Computed values

Calculations on CsKAgAuCl6 (F-43m) with PBE+D3(BJ)+SOC yield a density of states within about 0.2 eV of the Fermi energy of 0.239 states/eV per atom.
Calculations on BiLiMg (P4/nmm) with r²SCAN yield a density of states within about 0.2 eV of the Fermi energy of 0.166 states/eV per atom.
Calculations on LaY (R3m) (-1.5% biaxial strain in the (0001) plane) with GGA-PBEsol yield a density of states within about 0.2 eV of the Fermi energy of 1.425 states/eV per atom, an energy relative to the unstrained structure of 4.092 meV/atom and a half-trace of the in-plane stress tensor (compression negative) of -1.343 GPa.
With PBE+D3, we obtain for AlLiPI (P6₃mc) (remark: doubtful) a density of states within about 0.2 eV of the Fermi energy of 0.169 states/eV per atom.
With revTPSS, we obtain for WOS (Cmmm) a density of states within about 0.2 eV of the Fermi energy of 0.364 states/eV per atom.
Calculations on Bi₄Au₂YLa (P4mm) with revPBE yield a density of states within about 0.2 eV of the Fermi energy of 0.393 states/eV per atom.
With GGA-PBEsol, we obtain for WMn₃P₂As₂ (Pm) (+3.6% biaxial strain in the (001) plane) a density of states within about 0.2 eV of the Fermi energy of 0.508 states/eV per atom, a spin polarization around the Fermi energy of -26.37 %, a maximum spin magnetic moment on a single atom of 2.112 Bohr magnetons, an energy relative to the unstrained structure of 27.24 meV/atom and a half-trace of the in-plane stress tensor (compression negative) of 8.381 GPa.
With r²SCAN, we obtain for ordered AlTe₀.₅S₀.₅ (Fmmm) (at 2 GPa) a density of states within about 0.2 eV of the Fermi energy of 0.109 states/eV per atom.
Calculations on AlBNSb (Pmm2) with revPBE yield a density of states within about 0.2 eV of the Fermi energy of 0.262 states/eV per atom and an average vF of 6.924 10⁵ m/s.
With LDA, we obtain for Si4C3Ge (Pmm2) a density of states within about 0.2 eV of the Fermi energy of 0.115 states/eV per atom.
Calculations on AlLa₃C (Pm3̄m) with PW91 yield a density of states within about 0.2 eV of the Fermi energy of 0.788 states/eV per atom.
With GGA-PBEsol, we obtain for PbSi2C2Sn (P3m1) a density of states within about 0.2 eV of the Fermi energy of 0.316 states/eV per atom.
With GGA-PBE, we obtain for a 2D slab of ferrous iodide (+1.2% biaxial strain in its plane) a density of states within about 0.2 eV of the Fermi energy of 1.152 states/eV per atom, a spin polarization around the Fermi energy of -99.99 %, a maximum spin magnetic moment on a single atom of 3.460 Bohr magnetons, an energy relative to the unstrained structure of 1.839 meV/atom and an avg. in-plane σ2D (tension > 0) of 0.484 N/m.
Calculations on HFeS2 (Cmcm) (at 9 GPa) with GGA-PBEsol (remark: doubtful) yield a density of states within about 0.2 eV of the Fermi energy of 0.687 states/eV per atom.
With GGA-PBEsol, we obtain for SnPdAu₂ (Fm3̄m) a density of states within about 0.2 eV of the Fermi energy of 0.473 states/eV per atom and an average vF of 7.347 10⁵ m/s.
Calculations on BaCaGa2Bi2 (P2/m) (+1.2% uniaxial strain along [100]) with GGA-PBEsol yield a density of states within about 0.2 eV of the Fermi energy of 0.363 states/eV per atom, an energy relative to the unstrained structure of 0.458 meV/atom and a uniaxial normal stress (compression negative) of 0.445 GPa.